First-principles data

Formula & Symmetry & System & Functional & Remark & Result \\
\hline
aluminum nitride & - & nearest-neighbor Zr_Al–Y_Al pair, charge -1, spin 1, about Cs symmetry, nucleus: Al with 4 N at 1.88 to 1.90 Å, 5.41 Å from the atom with the most spin, mean of 2 alike & r2SCAN on HSE06 geometries & sensitive to the k-mesh; the isotropic part lacks core polarization & isotropic ²⁷Al HFCC 3.96 MHz; axial part b of the aluminum-27 hyperfine interaction (A∥ = A_iso + 2b) 0.30 MHz \\
amorphous SiO2 with one added W atom & - & mean over the most stable site of each cell & r2SCAN+rVV10 on r2SCAN geometries & not checked against measurements; a learned potential made the glass & transition level ε(3+/2+) measured from the VBM 0.83 eV; transition level ε(2+/+) measured from the VBM 1.88 eV; transition level ε(+/0) measured from the VBM 3.27 eV \\
(10-10) face of GaN with all outermost Ga singly NH2-terminated and all outermost N singly H-terminated & - & reaction N-H* + WF6 → N-WF5* + HF (first ligand exchange), cell area 0.99 nm² & r2SCAN+rVV10 & includes a rearrangement of the surface; other bonds change too & ΔE_ZPE for reactant adsorption before reaction 0.06 eV \\
hydroxylated monoclinic HfO2(-111) with 2.3 terminal OH, 2.3 bridging OH and 2.3 H2O per nm² & - & reaction O-H* + GaMe3 → O-GaMe2* + CH4 (first ligand exchange), 1.31 nm² supercell & RPBE//r2SCAN+rVV10 & not checked against measurements; other bonds change too & adsorption energy prior to reaction, negative for binding 0.31 eV \\
the aqueous oxidation of the Si-H bond of SiH(GeH3)2-H (a cluster model of SiGe) by H2SO5 & - & 3 further explicit waters, etchant at 1 mol/L, its parts already together, one-step oxidation & r2SCAN-D4/SMD//B3LYP-D4 & this method missed its lab check; B3LYP-D4 and ωB97M-V disagree, so the saddle may be misplaced & activation free energy at 25 °C (largest rise from the reactants or any earlier minimum) 70.6 kJ mol⁻¹; decadic logarithm of the Eyring–Polanyi rate per bond in s⁻¹ at 25 °C with the pre-formed etchant complex at 1 mol dm⁻³ 0.4 \\
Ga DB (N_3 back-bonds) with added H, Si3N4 on polar Al0.25Ga0.75N, near-interface & - & 0.6 Å from interface 1 on the Al0.25Ga0.75N side, metal-face Al0.25Ga0.75N(0001) in contact with Si3N4 & DFT-HSE06 & one site in one model; the defect moves or rebonds away from this site; a lower structure may be missing; not checked against measurements & binding energy of H (positive for bound) referenced to the H interstitial 5.8 Å deep in Al0.25Ga0.75N, EF at the conduction-band minimum of Al0.25Ga0.75N 0.96 eV \\
an As vacancy with added F near the interface of Al2O3 on Ga-terminated GaAs(001) & - & 1.7 Å into the GaAs from interface 1, the upper cation-terminated (001) face of GaAs against Al2O3 & DFT-r2SCAN & one site in one model; shallow levels aren't counted; includes a wider rearrangement of the stack; its depth differs with its charge & stable charge state across the GaAs band gap 0.00 e \\
silicon-rich amorphous SiN:H network in which H makes up 13% of the atoms (Si52N56H16 cell) & - & reaction Si-N + HBr → Si-Br + H-N of one molecule with one Si-N bond, at one 1.74 Å bond picked for a low transition state and for a low product, with the attacked Si bonded to 2 N and 2 Si, and the leaving N to 1 H and 2 Si at angles of 113° and 138° to the bond & PBE0-D3(BJ) on r2SCAN+rVV10 geometries & not checked against measurements; the glass is a bond-switching model & pre-reactive complex energy relative to the separated reactants (free molecule and empty glass) -0.42 eV \\
zirconium diboride & P6/mmm & cleavage fracture on (10-10) planes, AlB2-type, cleaved between atomic layers 0.91 Å apart to give B- and Zr-terminated surfaces & DFT-r2SCAN & not checked against measurements; r2SCAN probably overstates the clean faces' magnetism & relaxed work of separation W_sep in the 1×1 surface cell (both surfaces combined) 7.92 J m-2; rigid W_sep (both faces together, unrelaxed) 9.04 J m-2; maximum traction under rigid separation 54.0 GPa; separation δ at maximum traction 0.6 angstrom; unrelaxed work of separation per bond broken 0.91 eV \\
molybdenum & Im-3m & complex of an interstitial C atom and a substitutional Cl_Mo defect, 108-atom host supercell, defects separated by 3.83 Å, no host atom adjacent to both, 6 molybdenum atoms next to the carbon & PBEsol on rescaled r2SCAN geometries & not checked against measurements; the interaction reaches far, so further shells and periodic images may matter & binding energy of the complex (positive if association is favoured) 0.252 eV \\
amorphous SiO2 with a surface OH density of 4.1 nm⁻² & - & band of the O-H stretch of hydrogen-bonded OH bonded to Hf (one mode per cell) at the reacting site before the step O-H* + O-Hf(OH)3* → (O)2Hf(OH)2* + H2O (earlier: HfCl4 binds at O-H and loses Cl as HCl, then H2O replaces the grafted group's Cl with OH, releasing HCl (three times)), 1.5 nm² surface cell & r2SCAN+rVV10 & such values missed their lab check in r2SCAN+rVV10; one small patch, and a learned potential made the glass; rough for a hydrogen-bonded group & anharmonic vibrational frequency in the Morse approximation 3582 1/cm \\
β-Si3N4(0001) with NH2 and NH coverages of 6.0 and 6.0 nm⁻² & - & band of the rock of NH2 bonded to Si (mixed with the antisymmetric Si-N stretch of NH bonded to two Si; the 3rd highest in wavenumber of 3 such; one mode per cell) at the reacting site before the step N-H* + N-Hf(NH2)3* → (N)2Hf(NH2)2* + NH3 (earlier: HfCl4 binds at N-H and loses Cl as HCl, then NH3 replaces the grafted group's Cl with NH2, releasing HCl (three times)), 1.5 nm² surface cell & r2SCAN+rVV10 & less sure, as it couples to atoms that were held & assigned motion's contribution to the vibrational band 61 % \\